First-principles data

Ba4Si2Te7S [Pm] by SCAN => electron effective mass 0.52 electron masses